Within PBEsol, a neutral vacant tellurium site (VTe) (next to 3 Ga) in tetragonal AuGa5Te8 in #111 (28-atom cell) is found to have an average outward movement of the atoms coordinating the defect site of -0.685 angstrom and a max. displacement of host atoms of 1.206 angstrom.

Within r2SCAN, neutral antisite silver on the nickel sublattice (AgNi) (site 3 of 3) in orthorhombic PtNi6AgAl8 in #65 (32-atom cell) is found to have an average outward movement of the atoms coordinating the defect site of 0.105 angstrom and a max. displacement of host atoms of 0.266 angstrom.

A neutral Ga-on-Fe antisite (next to 6 Co and 2 Fe) in Fe3Co3Ga2 in Pmmm (32-atom cell) was studied in r2SCAN, where its average outward movement of the atoms coordinating the defect site equals 0.022 angstrom and its max. displacement of host atoms equals 0.044 angstrom.

Neutral antisite aluminum on the phosphorus sublattice (AlP) (next to 4 Al) in trigonal ordered Ga0.25Al0.75P0.5As0.5 in #156 (32-atom cell) was studied in r2SCAN, where its average outward movement of the atoms coordinating the defect site equals 0.160 angstrom and its max. displacement of host atoms equals 0.185 angstrom.

Within r2SCAN, a neutral vacant antimony site (VSb) (next to 1 Hf, 2 Mo and 3 Sb) in monoclinic HfMoSb4 in #8 (48-atom cell) is found to have an average outward movement of the atoms coordinating the defect site of -0.042 angstrom and a max. displacement of host atoms of 0.204 angstrom.

Within r2SCAN, a neutral Cu-on-Se antisite in Cu4CrSe4 in I-42m (36-atom cell) is found to have an average outward movement of the atoms coordinating the defect site of 0.028 angstrom and a max. displacement of host atoms of 0.238 angstrom.

A neutral Zr vacancy in Zr2PtPdGa2 in P-6m2 (36-atom cell) was studied in r2SCAN, where its average outward movement of the atoms coordinating the defect site equals -0.097 angstrom and its max. displacement of host atoms equals 0.303 angstrom.

Within r2SCAN, a neutral Nb vacancy (site 3 of 3) in Nb5WC2N4 in Imm2 (24-atom cell) is found to have an average outward movement of the atoms coordinating the defect site of 0.093 angstrom and a max. displacement of host atoms of 0.145 angstrom.